Crystal	Case	Functional	Remark	Result
amorphous-phase As2Se3	one CO2 molecule, at one cell's bottleneck, centred 1.46 Å from the nearest atom of the undisturbed glass, closest contact C to Se 2.87 Å, at the transition state	r2SCAN+rVV10	a learned potential made the glass; a lower path may be missing; the top is approximate, as no saddle converged	harmonic wavenumber of the guest with the glass held still (7th highest mode) 120 cm-1; harmonic wavenumber of the guest with the glass held still (8th highest mode) 70 cm-1
amorphous InGaZnO4	one Ne atom, at one cell's bottleneck, in a ring of 2 Ga, 1 In, 2 Zn and 5 O atoms, centred 0.91 Å from the nearest atom of the undisturbed glass, closest contact Ne to Zn 2.15 Å, at the transition state	r2SCAN+rVV10	a learned potential made the glass; bonds of the glass change; the top is approximate, as no saddle converged	harmonic wavenumber of the guest with the glass held still (highest mode) 370 cm-1; harmonic wavenumber of the guest with the glass held still (2nd highest mode) 180 cm-1
amorphous CaMgSi2O6	one triplet O2 molecule, at one cell's lowest site, centred 2.75 Å from the nearest atom of the undisturbed glass, closest contact O to Mg 2.72 Å, at rest	r2SCAN+rVV10	a learned potential made the glass; the search can miss sites where the gas takes an electron or reacts	harmonic wavenumber of the guest with the glass held still (highest mode) 1630 cm-1; harmonic wavenumber of the guest with the glass held still (2nd highest mode) 140 cm-1; harmonic wavenumber of the guest with the glass held still (3rd highest mode) 120 cm-1; harmonic wavenumber of the guest with the glass held still (4th highest mode) 90 cm-1; harmonic wavenumber of the guest with the glass held still (5th highest mode) 70 cm-1; harmonic wavenumber of the guest with the glass held still (6th highest mode) 60 cm-1
amorphous SiO2 of ordinary density, built by bond switching	one NO molecule, at one cell's bottleneck, centred 2.48 Å from the nearest atom of the undisturbed glass, closest contact O to O 2.63 Å, at the transition state	r2SCAN+rVV10	the glass is a bond-switching model; the search can miss sites where the gas takes an electron or reacts	harmonic wavenumber of the guest with the glass held still (highest mode) 1990 cm-1; harmonic wavenumber of the guest with the glass held still (2nd highest mode) 220 cm-1; harmonic wavenumber of the guest with the glass held still (3rd highest mode) 160 cm-1; harmonic wavenumber of the guest with the glass held still (4th highest mode) 90 cm-1; harmonic wavenumber of the guest with the glass held still (5th highest mode) 70 cm-1
amorphous-phase Y2Si2O7	one Ar atom, at one cell's bottleneck, in a ring of 2 Y, 3 Si and 5 O atoms, centred 1.6 Å from the nearest atom of the undisturbed glass, closest contact Ar to O 2.55 Å, at the transition state	r2SCAN+rVV10	a learned potential made the glass; bonds of the glass change; a lower path may be missing	harmonic wavenumber of the guest with the glass held still (highest mode) 290 cm-1; harmonic wavenumber of the guest with the glass held still (2nd highest mode) 240 cm-1
amorphous SnO2	one N2 molecule, at one cell's bottleneck, centred 1.64 Å from the nearest atom of the undisturbed glass, closest contact N to O 2.26 Å, at the transition state	r2SCAN+rVV10	a learned potential made the glass; for the intact gas, which may also react with the glass; what the saddle joins is unconfirmed; the top is approximate, as no saddle converged	harmonic wavenumber of the guest with the glass held still (highest mode) 2360 cm-1; harmonic wavenumber of the guest with the glass held still (2nd highest mode) 390 cm-1; harmonic wavenumber of the guest with the glass held still (3rd highest mode) 380 cm-1; harmonic wavenumber of the guest with the glass held still (4th highest mode) 300 cm-1; harmonic wavenumber of the guest with the glass held still (5th highest mode) 240 cm-1
organosilicate glass (SiCOH) with CH2 as a quarter of its bridges (modelled as Si32C16O48H32)	one NH3 molecule, at one cell's bottleneck, in a ring of 10 Si, 3 C and 7 O atoms, centred 2.07 Å from the nearest atom of the undisturbed glass, closest contact H to O 1.94 Å, at the transition state	r2SCAN+rVV10	the glass is a bond-switching model	harmonic wavenumber of the guest with the glass held still (7th highest mode) 390 cm-1; harmonic wavenumber of the guest with the glass held still (8th highest mode) 320 cm-1; harmonic wavenumber of the guest with the glass held still (9th highest mode) 270 cm-1; harmonic wavenumber of the guest with the glass held still (10th highest mode) 220 cm-1; harmonic wavenumber of the guest with the glass held still (11th highest mode) 140 cm-1
amorphous-phase La2Hf2O7	one H2O molecule, at one cell's lowest site, centred 2.28 Å from the nearest atom of the undisturbed glass, closest contact H to O 1.76 Å, at rest	r2SCAN+rVV10	a learned potential made the glass; bonds of the glass change; for the intact gas, which may also react with the glass; the energy may include a settling of the glass; a lower site may be missing	harmonic wavenumber of the guest with the glass held still (highest mode) 3220 cm-1; harmonic wavenumber of the guest with the glass held still (2nd highest mode) 3120 cm-1; harmonic wavenumber of the guest with the glass held still (3rd highest mode) 1680 cm-1; harmonic wavenumber of the guest with the glass held still (4th highest mode) 940 cm-1; harmonic wavenumber of the guest with the glass held still (5th highest mode) 790 cm-1; harmonic wavenumber of the guest with the glass held still (6th highest mode) 680 cm-1
borosilicate glass with four B to 15 Si (modelled as Si30B8O72)	one CO2 molecule, at one cell's bottleneck, in a ring of 6 Si, 1 B and 7 O atoms, centred 1.88 Å from the nearest atom of the undisturbed glass, closest contact C to O 2.43 Å, at the transition state	r2SCAN+rVV10	the glass is a bond-switching model	harmonic wavenumber of the guest with the glass held still (highest mode) 2400 cm-1; harmonic wavenumber of the guest with the glass held still (2nd highest mode) 1340 cm-1; harmonic wavenumber of the guest with the glass held still (3rd highest mode) 620 cm-1; harmonic wavenumber of the guest with the glass held still (4th highest mode) 620 cm-1; harmonic wavenumber of the guest with the glass held still (5th highest mode) 280 cm-1; harmonic wavenumber of the guest with the glass held still (6th highest mode) 270 cm-1
amorphous SiOₓ with x = 1.75 (modelled as Si40O70)	one NH3 molecule, at one cell's bottleneck, in a ring of 8 Si and 7 O atoms, centred 2.39 Å from the nearest atom of the undisturbed glass, closest contact H to O 1.98 Å, at the transition state	r2SCAN+rVV10	the glass is a bond-switching model	harmonic wavenumber of the guest with the glass held still (7th highest mode) 370 cm-1; harmonic wavenumber of the guest with the glass held still (8th highest mode) 320 cm-1; harmonic wavenumber of the guest with the glass held still (9th highest mode) 300 cm-1; harmonic wavenumber of the guest with the glass held still (10th highest mode) 200 cm-1; harmonic wavenumber of the guest with the glass held still (11th highest mode) 170 cm-1
amorphous-phase Y2O3	one N2 molecule, at one cell's lowest site, centred 1.73 Å from the nearest atom of the undisturbed glass, closest contact N to O 2.33 Å, at rest	r2SCAN+rVV10	a learned potential made the glass; bonds of the glass change	harmonic wavenumber of the guest with the glass held still (highest mode) 2360 cm-1; harmonic wavenumber of the guest with the glass held still (2nd highest mode) 340 cm-1; harmonic wavenumber of the guest with the glass held still (3rd highest mode) 300 cm-1; harmonic wavenumber of the guest with the glass held still (4th highest mode) 250 cm-1; harmonic wavenumber of the guest with the glass held still (5th highest mode) 170 cm-1; harmonic wavenumber of the guest with the glass held still (6th highest mode) 170 cm-1
amorphous Si52N56H16 (a model of Si-rich SiN:H at 13 at.% H concentration)	one NH3 molecule, at one cell's lowest site, centred 2.31 Å from the nearest atom of the undisturbed glass, closest contact N to Si 1.99 Å, at rest	r2SCAN+rVV10	the glass is a bond-switching model; for the intact gas, which may also react with the glass	harmonic wavenumber of the guest with the glass held still (7th highest mode) 810 cm-1; harmonic wavenumber of the guest with the glass held still (8th highest mode) 750 cm-1; harmonic wavenumber of the guest with the glass held still (9th highest mode) 370 cm-1; harmonic wavenumber of the guest with the glass held still (10th highest mode) 340 cm-1; harmonic wavenumber of the guest with the glass held still (11th highest mode) 290 cm-1; harmonic wavenumber of the guest with the glass held still (12th highest mode) 190 cm-1
Si36O75H6 model of amorphous SiO2 with a 1:6 OH-to-Si ratio	one NH3 molecule, at one cell's bottleneck, centred 2.04 Å from the nearest atom of the undisturbed glass, closest contact H to O 2.18 Å, at the transition state	r2SCAN+rVV10	the glass is a bond-switching model; one of the path's saddles is unconfirmed, so the barrier may be too low; a lower path may be missing	harmonic wavenumber of the guest with the glass held still (highest mode) 3550 cm-1; harmonic wavenumber of the guest with the glass held still (2nd highest mode) 3530 cm-1; harmonic wavenumber of the guest with the glass held still (3rd highest mode) 3430 cm-1; harmonic wavenumber of the guest with the glass held still (4th highest mode) 1660 cm-1; harmonic wavenumber of the guest with the glass held still (5th highest mode) 1630 cm-1; harmonic wavenumber of the guest with the glass held still (6th highest mode) 1120 cm-1
amorphous-phase Ta2O5	one triplet O2 molecule, at one cell's bottleneck, in a ring of 6 Ta and 6 O atoms, centred 1.8 Å from the nearest atom of the undisturbed glass, closest contact O to O 2.25 Å, at the transition state	r2SCAN+rVV10	a learned potential made the glass; bonds of the glass change; the search can miss sites where the gas takes an electron or reacts; the barrier is only a lower bound for its path; one of the path's saddles is unconfirmed, so the barrier may be too low; a lower path may be missing	harmonic wavenumber of the guest with the glass held still (highest mode) 1430 cm-1; harmonic wavenumber of the guest with the glass held still (2nd highest mode) 360 cm-1; harmonic wavenumber of the guest with the glass held still (3rd highest mode) 340 cm-1; harmonic wavenumber of the guest with the glass held still (4th highest mode) 290 cm-1; harmonic wavenumber of the guest with the glass held still (5th highest mode) 170 cm-1
amorphous-phase Zr2Al2O7	one triplet O2 molecule, at one cell's bottleneck, in a ring of 4 Al, 3 Zr and 7 O atoms, centred 1.49 Å from the nearest atom of the undisturbed glass, closest contact O to Al 2.04 Å, at the transition state	r2SCAN+rVV10	a learned potential made the glass; bonds of the glass change; the search can miss sites where the gas takes an electron or reacts; for the intact gas, which may also react with the glass; the gas is partly an ion, which semilocal DFT favours; a lower path may be missing	harmonic wavenumber of the guest with the glass held still (highest mode) 1390 cm-1; harmonic wavenumber of the guest with the glass held still (2nd highest mode) 380 cm-1; harmonic wavenumber of the guest with the glass held still (3rd highest mode) 260 cm-1; harmonic wavenumber of the guest with the glass held still (4th highest mode) 230 cm-1; harmonic wavenumber of the guest with the glass held still (5th highest mode) 170 cm-1
amorphous ZrO2	one triplet O2 molecule, at one cell's bottleneck, in a ring of 4 Zr and 4 O atoms, centred 1.43 Å from the nearest atom of the undisturbed glass, closest contact O to O 2.07 Å, at the transition state	r2SCAN+rVV10	a learned potential made the glass; the search can miss sites where the gas takes an electron or reacts; for the intact gas, which may also react with the glass; the gas is partly an ion, which semilocal DFT favours; some of the gas's spin passes to the glass; a lower path may be missing	harmonic wavenumber of the guest with the glass held still (highest mode) 1100 cm-1; harmonic wavenumber of the guest with the glass held still (2nd highest mode) 450 cm-1; harmonic wavenumber of the guest with the glass held still (3rd highest mode) 360 cm-1; harmonic wavenumber of the guest with the glass held still (4th highest mode) 350 cm-1; harmonic wavenumber of the guest with the glass held still (5th highest mode) 320 cm-1
amorphous-phase GeSe2	one He atom, at one cell's lowest site, centred 3.28 Å from the nearest atom of the undisturbed glass, closest contact He to Se 3.29 Å, at rest	r2SCAN+rVV10	a learned potential made the glass	harmonic wavenumber of the guest with the glass held still (highest mode) 140 cm-1; harmonic wavenumber of the guest with the glass held still (2nd highest mode) 90 cm-1; harmonic wavenumber of the guest with the glass held still (3rd highest mode) 90 cm-1
amorphous-phase ZrSiO4	one triplet O2 molecule, at one cell's bottleneck, in a ring of 3 Zr, 2 Si and 5 O atoms, centred 1.95 Å from the nearest atom of the undisturbed glass, closest contact O to O 2.35 Å, at the transition state	r2SCAN+rVV10	a learned potential made the glass; bonds of the glass change; the search can miss sites where the gas takes an electron or reacts	harmonic wavenumber of the guest with the glass held still (highest mode) 1530 cm-1; harmonic wavenumber of the guest with the glass held still (2nd highest mode) 320 cm-1; harmonic wavenumber of the guest with the glass held still (3rd highest mode) 300 cm-1; harmonic wavenumber of the guest with the glass held still (4th highest mode) 220 cm-1; harmonic wavenumber of the guest with the glass held still (5th highest mode) 210 cm-1
amorphous-phase Sc2O3	one He atom, at one cell's bottleneck, in a ring of 4 Sc and 4 O atoms, centred 1.51 Å from the nearest atom of the undisturbed glass, closest contact He to Sc 2.15 Å, at the transition state	r2SCAN+rVV10	a learned potential made the glass; bonds of the glass change; a lower path may be missing	harmonic wavenumber of the guest with the glass held still (highest mode) 600 cm-1; harmonic wavenumber of the guest with the glass held still (2nd highest mode) 580 cm-1
amorphous-phase La2Si2O7	one H2O molecule, at one cell's lowest site, centred 2 Å from the nearest atom of the undisturbed glass, closest contact H to O 1.51 Å, at rest	r2SCAN+rVV10	a learned potential made the glass; bonds of the glass change; for the intact gas, which may also react with the glass	harmonic wavenumber of the guest with the glass held still (highest mode) 3570 cm-1; harmonic wavenumber of the guest with the glass held still (2nd highest mode) 2680 cm-1; harmonic wavenumber of the guest with the glass held still (3rd highest mode) 1590 cm-1; harmonic wavenumber of the guest with the glass held still (4th highest mode) 1020 cm-1; harmonic wavenumber of the guest with the glass held still (5th highest mode) 750 cm-1; harmonic wavenumber of the guest with the glass held still (6th highest mode) 740 cm-1
amorphous-phase Na2Si2O5	one triplet O2 molecule, at one cell's lowest site, centred 2.32 Å from the nearest atom of the undisturbed glass, closest contact O to Na 2.45 Å, at rest	r2SCAN+rVV10	a learned potential made the glass; the search can miss sites where the gas takes an electron or reacts	harmonic wavenumber of the guest with the glass held still (highest mode) 1590 cm-1; harmonic wavenumber of the guest with the glass held still (2nd highest mode) 200 cm-1; harmonic wavenumber of the guest with the glass held still (3rd highest mode) 160 cm-1; harmonic wavenumber of the guest with the glass held still (4th highest mode) 140 cm-1; harmonic wavenumber of the guest with the glass held still (5th highest mode) 120 cm-1; harmonic wavenumber of the guest with the glass held still (6th highest mode) 60 cm-1
amorphous-phase MgAl2O4	one H2 molecule, at one cell's bottleneck, in a ring of 2 Al, 2 Mg and 4 O atoms, centred 1.86 Å from the nearest atom of the undisturbed glass, closest contact H to O 1.84 Å, at the transition state	r2SCAN+rVV10	a learned potential made the glass	harmonic wavenumber of the guest with the glass held still (highest mode) 4260 cm-1; harmonic wavenumber of the guest with the glass held still (2nd highest mode) 1060 cm-1; harmonic wavenumber of the guest with the glass held still (3rd highest mode) 990 cm-1; harmonic wavenumber of the guest with the glass held still (4th highest mode) 830 cm-1; harmonic wavenumber of the guest with the glass held still (5th highest mode) 490 cm-1